Simulation summary

Bi2AsP (R3m, #160) | HSE06 | calculated band gap 0.0 eV
LaYNiRh (Amm2) | r²SCAN | shear modulus 22.0 GPa | Young's modulus 60.4 GPa | Poisson ratio 0.37 | density 7.40 g/cm³ | hydrostatic bulk modulus 77.0 GPa | universal anisotropy index 1.4
Mg2Zr2Zn (I4/mmm, #139) | r²SCAN | mean Bader basin volume (Mg) 12.3 Å³ | mean Bader basin volume (Zr) 29.0 Å³ | mean Bader basin volume (Zn) 20.5 Å³
Pb2BiFeO6 (C2/m) | r²SCAN+U | electrons per atom (filled shells, Bi 6p) 1.1 | band centre from the valence band top (filled shells, Bi 6p) -4.83 eV | electrons per atom (filled shells, Fe 3d) 5.6 | band centre from the valence band top (filled shells, Fe 3d) -5.86 eV | electrons per atom (filled shells, O 2p) 5.0 | band centre from the valence band top (filled shells, O 2p) -2.44 eV
HgAlTeBr (P3m1, #156) | r²SCAN+rVV10 | distance to the next valence band 1.07 eV
TaMn2Al5 (I4/mmm, #139) | r²SCAN | shear modulus 96.5 GPa | Young's modulus 224 GPa | Poisson ratio 0.16 | density 6.09 g/cm³ | hydrostatic bulk modulus 110 GPa | universal anisotropy index 0.30
Ag2CdGeTe2Se2 (Fmm2, #42) | r²SCAN+rVV10 | mean Bader basin volume (Ag) 24.2 Å³ | mean Bader basin volume (Cd) 23.7 Å³ | mean Bader basin volume (Ge) 18.6 Å³ | mean Bader basin volume (Te) 38.4 Å³ | mean Bader basin volume (Se) 31.2 Å³
Cu4Mo5O17 (P-1) | r²SCAN+SOC | r2SCAN gap with the coupling 0.86 eV
Cs3Co(NO2)6 (Fm-3, #202) | r²SCAN+U | electrons per atom (filled shells, O 2p) 4.5 | band centre from the valence band top (filled shells, O 2p) -3.48 eV
La2Al3Ge (R-3m) | r²SCAN | volume 22 Å³ per atom
Ba2Zn4Ga (P21/m, #11) | r²SCAN | states at the Fermi level per eV per atom of its element (Ba 5d) 1.03 | states at the Fermi level per eV per atom of its element (Zn 3d) 0.009 | states at the Fermi level per eV per atom of its element (Ga 4s) 0.063 | states at the Fermi level per eV per atom of its element (Ga 4p) 0.64
Ba2Ni(OH)6 (P21/c, #14) | r²SCAN+U | net magnetic moment 0.0 μB per atom